Simulation summary

[r2SCAN-D4//ωB97X-D3(BJ)] gaseous Co(CO)(NO)(NCMe), name: (acetonitrile)(carbonyl)(nitrosyl)cobalt (remark: not checked against measurements): ionisation energy (vertical) = 6.78 eV, first adiabatic ionization energy = 6.75 eV